## Ag2SnTeSe2(100) (#36)
r2SCAN+rVV10 results
surface formation energy: 0.3 J/m2

## LiVO3 (lithium metavanadate) (#161), (01-15) surface plane
GGA-PBEsol results
surface formation energy: 0.7 J/m2

## CaIn4Se7(100) (#5)
r²SCAN results
surface formation energy: 0.4 J/m2

## Na2InAlSn4(021) (#9)
r2SCAN+rVV10 results
remark: may be polar
surface formation energy: 0.7 J/m2

## GeSe2 (R-3m), (0001) surface
r2SCAN+rVV10 results
surface formation energy: 0.1 J/m2

## Cr3C2N(21-30) (#189), ISPIN = 1
r²SCAN results
surface formation energy: 3.8 J/m2

## InAl2BiSb2(100) (#119)
r2SCAN+rVV10 results
surface formation energy: 0.6 J/m2

## RuIr4Te6Se4(001) (#12)
r2SCAN+rVV10 results
remark: may be polar
surface formation energy: 0.9 J/m2

## ordered Hf0.75Ti0.25Pt(110) (#229)
r²SCAN results
surface formation energy: 1.4 J/m2

## Ti6Ru5OsP6(231) (#38)
r2SCAN+rVV10 results
surface formation energy: 2.0 J/m2

## NaCa2SbO(112) (#123)
r2SCAN+rVV10 results
surface formation energy: 1.0 J/m2

## LiAg3 (Pm-3m), (100) surface
r²SCAN results
surface formation energy: 0.9 J/m2